zinc interfacial diffusion at the coincidence-lattice interface of Rh(111) against O-terminated SiO2 α-quartz (0001), periodic interface cell with 13:4 surface cells, 13.9° between the lattices, SiO2 strain -1.5% × -1.5% | r²SCAN (remark: this method missed its lab check; an idealized interface) | energy of the substitutional Zn above the most stable state of Zn there 0.00 eV | energy of the pair of substitutional Zn and a vacancy on Rh sites above the most stable state of Zn there 0.50 eV | energy of the Zn interstitial or interstitialcy above the most stable state of Zn there 0.26 eV